Simulation summary

YbCo2Ga2 (I4/mmm), -3% biaxial strain in the (001) plane | MACE-MPA-0 (machine-learned potential) | mean atomic volume: 16 Å^3/atom